Compound & System & Theory & Remark & Result \\
\hline
SOCl$_{2}$(ads) on Si$_{0.5}$Ge$_{0.5}$(100)-(2×1)-H, with two H per dimer, one on each atom & coverage 0.82 per nm², intact & r²SCAN+rVV10 & one random arrangement of the alloy; at best metastable, as a reacted form is lower in r2SCAN+rVV10 & deformation energy of the substrate 0.01 eV; adsorbate deformation energy 0.00 eV; interaction energy between the deformed adsorbate and the deformed surface -0.37 eV; ΔE$_{c}$,nl on adsorption (nonlocal dispersion term) -0.24 eV; change in zero-point energy upon adsorption 0.01 eV; highest-frequency harmonic mode of the adsorbate 1240 cm⁻¹ \\
boron replacing one titanium atom 4.2 Å below the silicon-terminated (021) face of C49-TiSi$_{2}$ & axes a < c < b, B relaxes off the site & rev-vdW-DF2 & this method missed its lab check on pure metals; the real surface would probably be partly covered by its own adatoms; metastable, as a structure with a displaced host atom lies lower; reference state: a host atom moved far off its site & energy of segregation from the corresponding site 4.5 Å deep to this site (negative if favorable) 0.26 eV \\